Simulation summary

Rb2KCu3Cl6 in C2/m by HISS (remark: doubtful: it includes the strain energy of another functional's geometry) → energy of mixing from KCuCl2 and RbCuCl2 in the R-3m structure 0.379 meV/atom
monoclinic RbK₂Cu₃Cl₆ in C2/m, #12 by DFT (LDA) (remark: doubtful: it includes the strain energy of another functional's geometry) → energy of mixing from KCuCl2 and RbCuCl2 in the R-3m structure 0.380 meV/atom